Formula & Space group & Case & Functional & Remark & Ballistic Landauer conductance normalised to wire cross-sectional area (axial current, 300 K) [×10¹⁵ S/m²] \\
\hline
orthorhombic TiSi$_{2}$ (titanium disilicide) & Fddd, No. 70 & suspended 0.47 nm diameter [100]-oriented nanowire, with a the shortest axis and c the longest, 6 atoms per repeat, as Ti2Si4, in a competing spin state with moments of up to 0.68 μB that sum to 0.81 μB & RPBE on rescaled r2SCAN geometries & not checked against measurements; partly reconstructed from the ideal cut; another spin state competes; very sensitive to the Fermi level & 0.570 \\